First-principles data

optB88-vdW gives a (10-10)-oriented YPd2Sb surface (space group P63/mmc, #194) (11.7 Å thin film) (remark: doubtful: it includes the strain energy of another functional's geometry) a specific surface energy of 1.5 J m⁻².

DFT (LDA) gives a (0 0 1)-oriented IrSbAs surface (space group P21/c, #14) (8.8 Å thin film) (remark: doubtful: it includes the strain energy of another functional's geometry) a specific surface energy of 1.4 J m⁻².

DFT (r2SCAN) gives the (010) surface of Sc6Se5S (space group C2/m) (17.1 Å film) a specific surface energy of 0.8 J m⁻².

DFT (r2SCAN) gives a (1 0 1)-oriented Sc2Cu2Bi surface (space group P4/mbm, #127) (8.4 Å thin film) a specific surface energy of 1.3 J m⁻².

DFT (LDA) gives a (1 0 0)-oriented Ir3Co surface (space group I4/mmm, #139) (7.5 Å thin film) (remark: doubtful: it includes the strain energy of another functional's geometry) a specific surface energy of 3.8 J m⁻².

SevenNet-l3i5 (machine-learned potential) predicts that a (0 0 1)-oriented perovskite YScO3 surface (10.8 Å thin film) has a specific surface energy of 1.3 J m⁻².

DFT-PBEsol predicts that a (1 0 0)-oriented Rb2NiCl5 surface (space group I4mm, #107) (14.1 Å thin film) has a specific surface energy of 0.1 J m⁻².

BLYP+SOC predicts that a (11-20)-oriented CeGa2 surface (space group P6/mmm, #191) (4.2 Å thin film) (remark: doubtful: it includes the strain energy of another functional's geometry) has a specific surface energy of 0.8 J m⁻².

DFT-PBEsol gives a (1 1 0)-oriented Mg4Au5Al surface (space group P4/mmm, #123) (9.2 Å thin film) a specific surface energy of 0.9 J m⁻².

optPBE-vdW predicts that a (1 1 0)-oriented TiMnFePt surface (space group F-43m, #216) (6.4 Å thin film) (remark: doubtful: it includes the strain energy of another functional's geometry) has a specific surface energy of 2.0 J m⁻².

DFT-PBEsol predicts that a (1 1 0)-oriented VNbO4 surface (space group C2/c, #15) (8.8 Å thin film) has a specific surface energy of 1.2 J m⁻².

DFT (r2SCAN) predicts that a (11-20)-oriented NaBeP surface (space group P-6m2, #187) (14.6 Å thin film) has a specific surface energy of 1.0 J m⁻².

DFT (LDA) gives a (1 1 0)-oriented Zr3Ti2Zn surface (space group P4/mmm, #123) (6.4 Å thin film) (remark: doubtful: it includes the strain energy of another functional's geometry) a specific surface energy of 1.7 J m⁻².

DFT (r2SCAN) gives the (100) surface of V5Mo7 (space group C2/m) (12.9 Å film) a specific surface energy of 3.0 J m⁻².

PET-OMat-S (machine-learned potential) predicts that a (10-10)-oriented Ba2In6Sn surface (space group P-3m1, #164) (11.7 Å thin film) has a specific surface energy of 0.4 J m⁻².

N12-SX gives a (0 1 0)-oriented Al2Si2O7 surface (space group P21/c, #14) (4.7 Å thin film) (remark: doubtful: it includes the strain energy of another functional's geometry) a specific surface energy of 0.9 J m⁻².